First-principles data

melt-quenched amorphous InGaZnO$_{4}$ (quench rate 3 K/ps), Zn atom (bonded to 4 O; 3.69 Å from the defect) at an O vacancy (charge +2; the missing O was bonded to 2 In and 1 Ga; nearest metals Ga at 2.3 Å, In at 2.5 Å, Zn at 2.6 Å, In at 2.9 Å and Zn at 3.2 Å) by LAK on r²SCAN geometries (remark: such values missed their lab check; a learned potential made the glass; includes a lasting rearrangement of the glass) → quadrupole coupling C_Q of ⁶⁷Zn 19.8 MHz
amorphous In-Ga-Zn oxide (In:Ga:Zn = 1:3:6), Zn atom (with a share of the trapped electrons; neighbours O at 1.97, 2.09 and 2.21 Å; nearest metal Ga at 2.55 Å; 1.3 Å from the defect) at an O vacancy with one H 2.5 Å away (charge -1; as H on metal; the missing O was bonded to 1 Ga and 2 Zn; the metals nearest to the vacant site are Zn at 1.3 Å, Ga at 1.7 Å, Ga at 2.8 Å, Zn at 2.9 Å and Zn at 3.4 Å) by r2SCAN (remark: such values missed their lab check; a learned potential made the glass; metals trap two of the electrons, and in HSE06 such forms are almost never as stable as charge +1) → quadrupole coupling C_Q of ⁶⁷Zn -23.0 MHz, field-gradient asymmetry η 0.53
amorphous indium zinc oxide with an atomic In:Zn ratio of 1:3, Zn atom (neighbours O at 1.84, 1.86 and 1.95 Å; nearest metal Zn at 2.91 Å; 2.44 Å from the defect) at interstitial H (charge +1; as a hydroxyl; nearest metals Zn at 2.3 Å, Zn at 2.4 Å, In at 2.6 Å, In at 2.8 Å and In at 2.9 Å) by HSE06 on r²SCAN geometries (remark: such values missed their lab check; a learned potential made the glass) → quadrupole coupling C_Q of ⁶⁷Zn 57.2 MHz, field-gradient asymmetry η 0.41
a-InGaZnO (In:Ga:Zn = 2:1:3), Zn atom (bonded to 4 O; 3.01 Å from the defect) at two interstitial H from a split H2 (charge 0; as one H on metal and a hydroxyl; the metals nearest to either H are Zn at 1.7 Å, Zn at 1.8 Å, Zn at 2.2 Å, In at 2.6 Å and In at 2.8 Å) by r2SCAN (remark: such values missed their lab check; a learned potential made the glass; the sign means little, as η is near 1) → quadrupole coupling C_Q of ⁶⁷Zn -17.8 MHz, field-gradient asymmetry η 0.95
amorphous gallium zinc oxide with an atomic Ga:Zn ratio of 1:1, Zn atom (bonded to 3 O and 1 H; to 4 O without the defect; 1.77 Å from the defect) at an O vacancy holding two H (charge 0; as two H on metals; the missing O was bonded to 1 Ga and 2 Zn; nearest metals Ga at 1.8 Å, Zn at 2.0 Å, Zn at 2.1 Å, Zn at 2.8 Å and Zn at 3.7 Å) by HSE06 on r²SCAN geometries (remark: such values missed their lab check; a learned potential made the glass) → quadrupole coupling C_Q of ⁶⁷Zn -19.9 MHz
amorphous Ga-Zn oxide (Ga:Zn = 1:5), Zn atom (bonded to 4 O and 1 H; to 4 O without the defect; 1.88 Å from the defect) at an O vacancy with one H 2.8 Å away (charge -1; as H on metal; the missing O was bonded to 1 Ga and 2 Zn; the metals nearest to the vacant site are Zn at 1.5 Å, Ga at 1.6 Å, Zn at 1.9 Å, Zn at 3.2 Å and Zn at 3.5 Å) by r2SCAN (remark: such values missed their lab check; a learned potential made the glass; metals trap two of the electrons, and in HSE06 such forms are almost never as stable as charge +1) → quadrupole coupling C_Q of ⁶⁷Zn -9.9 MHz, field-gradient asymmetry η 0.47
amorphous gallium zinc oxide with an atomic Ga:Zn ratio of 2:1, Zn atom (bonded to 4 O; 3.14 Å from the defect) at interstitial H (charge -1; as H on metal; nearest metals Ga at 1.5 Å, Ga at 2.6 Å, Ga at 2.8 Å, Ga at 3.1 Å and Zn at 3.1 Å) by HSE06 on r²SCAN geometries (remark: such values missed their lab check; a learned potential made the glass; usually not the lowest form at this charge; includes a lasting rearrangement of the glass; the sign means little, as η is near 1) → quadrupole coupling C_Q of ⁶⁷Zn -16.5 MHz
amorphous indium zinc oxide with an atomic In:Zn ratio of 1:2, Zn atom (neighbours O at 1.88, 1.91, 2.02 and 2.41 Å; nearest metal Zn at 2.77 Å; 2.28 Å from the defect) at an O vacancy (charge +2; the missing O was bonded to 2 In and 2 Zn; nearest metals Zn at 2.3 Å, Zn at 2.3 Å, In at 2.7 Å, In at 3.0 Å and Zn at 3.0 Å) by LAK on r²SCAN geometries (remark: such values missed their lab check; a learned potential made the glass) → quadrupole coupling C_Q of ⁶⁷Zn 45.0 MHz, field-gradient asymmetry η 0.70
amorphous gallium zinc oxide with an atomic Ga:Zn ratio of 1:2, Zn atom (bonded to 3 O at 1.89 to 1.96 Å), defect-free, quenched sample 6 by LAK on r²SCAN geometries (remark: such values missed their lab check; a learned potential made the glass) → quadrupole coupling C_Q of ⁶⁷Zn 49.0 MHz
amorphous indium zinc oxide with an atomic In:Zn ratio of 2:1, Zn atom (bonded to 5 O; 3.85 Å from the defect) at an O vacancy holding one H (charge +1; as H on metal; the missing O was bonded to 4 In; nearest metals In at 1.9 Å, In at 2.1 Å, In at 2.4 Å, In at 2.6 Å and In at 3.3 Å) by HSE06 on r²SCAN geometries (remark: such values missed their lab check; a learned potential made the glass; the sign means little, as η is near 1) → quadrupole coupling C_Q of ⁶⁷Zn 18.9 MHz
amorphous indium zinc oxide with an atomic In:Zn ratio of 1:5, Zn atom (bonded to 4 O; 3.94 Å from the defect) at an O vacancy holding two H (charge +2; as one H on metal and a hydroxyl; the missing O was bonded to 2 In and 2 Zn; nearest metals Zn at 1.9 Å, Zn at 1.9 Å, In at 2.6 Å, In at 2.9 Å and Zn at 3.3 Å) by HSE06 on r²SCAN geometries (remark: such values missed their lab check; a learned potential made the glass) → quadrupole coupling C_Q of ⁶⁷Zn 23.5 MHz
amorphous indium zinc oxide with an atomic In:Zn ratio of 1:1, Zn atom (bonded to 4 O; 3.99 Å from the defect) at interstitial H (charge -1; as a hydroxyl; nearest metals Zn at 2.5 Å, Zn at 2.5 Å, In at 2.6 Å, In at 2.9 Å and In at 3.1 Å) by r2SCAN (remark: such values missed their lab check; a learned potential made the glass; it may ionize in a larger cell; metals trap two of the electrons, and in HSE06 such forms are almost never as stable as charge +1; includes a lasting rearrangement of the glass) → quadrupole coupling C_Q of ⁶⁷Zn 26.3 MHz, field-gradient asymmetry η 0.57
a-InGaZnO (In:Ga:Zn = 5:1:6), Zn atom (bonded to 4 O; 3.74 Å from the defect) at two interstitial H from a split H2 (charge 0; as one H on metal and a hydroxyl; the metals nearest to either H are Zn at 1.7 Å, Zn at 1.8 Å, In at 2.7 Å, Zn at 2.7 Å and Zn at 2.7 Å) by HSE06 on r²SCAN geometries (remark: such values missed their lab check; a learned potential made the glass) → quadrupole coupling C_Q of ⁶⁷Zn 18.7 MHz
amorphous In-Ga-Zn oxide (In:Ga:Zn = 2:1:2), Zn atom (bonded to 5 O; to 4 O without the defect; 2.69 Å from the defect) at interstitial H (charge -1; as a hydroxyl; nearest metals In at 2.7 Å, Zn at 2.7 Å, Zn at 2.7 Å, Ga at 2.9 Å and Zn at 3.0 Å) by r2SCAN (remark: such values missed their lab check; a learned potential made the glass; metals trap two of the electrons, and in HSE06 such forms are almost never as stable as charge +1; includes a lasting rearrangement of the glass) → quadrupole coupling C_Q of ⁶⁷Zn -18.2 MHz, field-gradient asymmetry η 0.54